Computed values

- amorphous ternary oxide containing gallium and zinc in a mole ratio of 5 to 1, H atom (neighbours Ga at 1.55 Å (which has 3 O); nearest O at 2.60 and 2.72 Å) at an O vacancy holding one H (charge +1; as H on metal; the missing O was bonded to 3 Ga; nearest metals Ga at 2.0 Å, Ga at 2.4 Å, Ga at 2.5 Å, Ga at 3.1 Å and Zn at 3.5 Å): HSE06 on r2SCAN geometries (remark: such values missed their lab check, which had only other elements; a learned potential made the glass) quadrupole coupling C_Q of ²H 0.081 MHz, field-gradient asymmetry η 0.10
- 4H-SiC (space group P63mc), Pt on C's site, 4H polytype, quasi-cubic (k) C site, charge +2, no free-carrier scattering, 1e20 defects/cm³, averaged over directions: PBEsol (partly with r2SCAN force constants) + T-matrix and Boltzmann transport (remark: the same calculation in r2SCAN missed its lab check on dopants that give free carriers; from a small supercell, whose images affect the defect strongly) lattice thermal conductivity at 300 K (with only the defect's mass change) 124 W/(m K)
- GaAs (space group F-43m, cubic), nitrogen at a substitutional arsenic site at the extrinsic stacking fault on the (111) plane, charge 0: r2SCAN (VASP) relaxation volume (far from the fault) -28.8 Å³
- gas-phase reaction TiI4 + H2S → TiI3(SH) + HI: ωB97M(2)//PBE0-D3(BJ) (remark: not checked against measurements) reaction enthalpy at 298 K 56.7 kJ/mol
- NiAl (space group Pm-3m), interstitial Cl, most stable site, Cl next to 2 Ni and 2 Al: r2SCAN vibrational energy ħω of Cl in the fixed host (lowest of three modes) 39 meV, vibrational energy ħω of Cl in the fixed host (middle of three modes) 43 meV, vibrational energy ħω of Cl in the fixed host (highest of three modes) 50 meV
- free pair of neutral copper and rubidium atoms, lowest electronic state found, positive if the Rb end is positive: scalar-relativistic r2SCAN dipole moment (0.6 Å apart) 2.64 D, dipole moment (0.7 Å apart) 1.42 D, dipole moment (0.8 Å apart) 2.19 D, dipole moment (0.9 Å apart) 3.29 D, dipole moment (1 Å apart) 4.12 D, dipole moment (1.1 Å apart) 4.72 D
- Cu(P(CH3)3)(acac) adsorbed on Cu(111), acac: acetylacetonate: rev-vdW-DF2 zero-point energy change on adsorption -0.02 eV, net Bader charge on the adsorbate -0.01 e, work function change on adsorption (one adsorbate per 1.41 nm²) -1.17 eV, highest harmonic wavenumber of the adsorbate 3046 cm-1
- a C dangling bond (backed by three Si) near the interface of Al2O3 on 4H-SiC(0001), 1.0 Å into the 4H-SiC from interface 2, the C face, (000-1), of 4H-SiC against Al2O3, total charge 0, reaction: C-H → bare C + H in a nearby bond: RPBE (remark: one path at one site in one model; the products have a lower arrangement; the same calculation in HSE06 missed its lab check) reverse barrier 1.25 eV, reaction energy (final less initial state) 1.65 eV
- Rh(111) / Al(111) heterojunction, both fcc, listed from the bottom up, strained by up to 2.6%, close-packed rows parallel: r2SCAN + Landauer transport (remark: this method missed its lab check; an idealized interface; it has moments that may be an artifact) specific resistance 0.641 fΩ m², mean electron reflection probability (incident from the lower Rh) 61.9 %, mean electron reflection probability (incident from the upper Al) 43.8 %, Landauer conductance per area 0.8249 ×10¹⁵ S/m²
- amorphous Si3N4 with 4.3 NH2 and 4.3 NH per nm², tetrakis(dimethylamido)hafnium adsorbed on a full inhibitor layer of HCOOH (bound by HCOOH + NH2* → CHO2* + NH3; 4.3 per nm²), 1.16 nm² cell: r2SCAN+rVV10 (remark: not checked against measurements; one patch of a glass that a learned potential made; the slab has a lower form) molecular adsorption energy (negative if bound) -1.03 eV
- Ir(111) with Ge on 1/4 of the lattice sites of the first layer: PBEsol (remark: the added element's arrangement is assumed) work function 5.2 eV
- low quartz (SiO2), carbon interstitial, in its lowest form at each charge: r2SCAN (remark: not checked against measurements) transition level above valence band (-1/-2) 6.03 eV, pressure coefficient of the transition level's height above the valence band (-1/-2) 3 meV/GPa, pressure coefficient of the transition level's depth below the conduction band (-1/-2) 90 meV/GPa
- InGaZnO4 in a low-density amorphous state at 5.53 g/cm³, O atom (bonded to 1 In and 2 Zn at 1.85 to 2.03 Å), defect-free, quenched sample 4: LAK on r2SCAN geometries (remark: such values missed their lab check; a learned potential made the glass) quadrupole coupling C_Q of ¹⁷O 4.40 MHz
- clean ruthenium (0001) surface, reaction Ru(tmm)(CO)3 → Ru(tmm)(CO)2* + CO* (Ru(tmm)(CO)3 = tricarbonyl(trimethylenemethane)ruthenium) at a full inhibitor layer of thiophene (bound by thiophene → C4H4S*; 2.5 per nm²), less one molecule per cell,, 1.57 nm² cell: optB88-vdW//r2SCAN+rVV10 (remark: not checked against measurements; the inhibitors move aside, over an unknown barrier) reaction energy (from the separated reactants to the adsorbed products) -1.85 eV
- amorphous In-Ga-Zn oxide (In:Ga:Zn = 1:2:1), O atom (bonded to 2 In, 1 Ga and 1 Zn at 1.87 to 2.48 Å), defect-free, quenched sample 1: r2SCAN with semicore states (remark: such values missed their lab check; a learned potential made the glass) quadrupole coupling C_Q of ¹⁷O 3.36 MHz
- gas-phase reaction NbI4 → NbI3 + I: RPBE//PBE0-D3(BJ) (remark: not checked against measurements) reaction enthalpy at 298 K 254.3 kJ/mol
- free pair of neutral oxygen and selenium atoms, lowest electronic state found, positive if the Se end is positive: scalar-relativistic r2SCAN dipole moment (0.45 Å apart) -1.06 D, dipole moment (0.5 Å apart) -5.32 D, dipole moment (0.6 Å apart) -4.70 D, dipole moment (0.7 Å apart) -2.61 D, dipole moment (0.8 Å apart) -2.00 D, dipole moment (0.9 Å apart) -1.40 D
- amorphous In-Ga-Zn-O (In:Ga:Zn = 1:3:2), O atom (neighbours Ga at 1.88 Å (which has 4 O), Zn at 1.95 Å (4 O), Zn at 2.13 Å (5 O), Zn at 2.25 Å (5 O); 2.31 Å from the defect) at interstitial H (charge 0; as H on metal; nearest metals Zn at 1.7 Å, Ga at 2.8 Å, Ga at 2.8 Å, Zn at 3.0 Å and Zn at 3.1 Å): HSE06 on r2SCAN geometries (remark: a learned potential made the glass; the structure isn't a minimum in HSE06; this form is never the stable one in HSE06) net s spin on the atom (in its PAW sphere) 0.007 electrons, net p spin on the atom (in its PAW sphere) 0.137 electrons
- gaseous TiI2, name: titanium diiodide: r2SCAN-D4//ωB97X-D3(BJ) vertical ionization energy 7.89 eV
- Nb: PBEsol (remark: not checked against measurements) product ρλ of resistivity and mean free path (constant mean free path) 3.84 ×10⁻¹⁶ Ω m²
- wurtzite BeO, lithium interstitial, charge +1, no free-carrier scattering, 1e20 defects/cm³: PBEsol (partly with r2SCAN force constants) + T-matrix and Boltzmann transport (remark: the same calculation in r2SCAN missed its lab check on dopants that give free carriers; the defect's scattering is probably a little low) lattice thermal conductivity at 300 K (perpendicular to c) 254 W/(m K), lattice thermal conductivity at 300 K (along c) 248 W/(m K)
- Mo(NH3)Cl2* dissociation to MoCl2* + NH3* on β-Mo2N(001) (Mo/N termination): harmonic transition-state theory on optB88-vdW//rev-vdW-DF2 (remark: the same calculation in rev-vdW-DF2 missed its lab check on barriers) log10 of the forward rate constant in s⁻¹ (200 °C) 5.0, log10 of the forward rate constant in s⁻¹ (300 °C) 6.5, log10 of the forward rate constant in s⁻¹ (400 °C) 7.6
- AlH2Cp adsorbed on Al-terminated Al3Ti(110): rev-vdW-DF2 shortest bond from adsorbate Al to surface Al 2.62 Å, shortest bond from adsorbate Al to surface Ti 2.64 Å, shortest bond from adsorbate H to surface Al 1.76 Å, Al-C bond length within the adsorbate 2.13 Å, longest C-C bond length within the adsorbate 1.44 Å, Al-H bond length within the adsorbate 1.80 Å
- amorphous In-Ga-Zn-O (In:Ga:Zn = 2:1:2), Ga atom (bonded to 6 O at 1.89 to 2.10 Å), defect-free, quenched sample 4: r2SCAN (remark: such values missed their lab check; a learned potential made the glass; the sign means little, as η is near 1) quadrupole coupling C_Q of ⁷¹Ga 14.2 MHz, field-gradient asymmetry η 0.92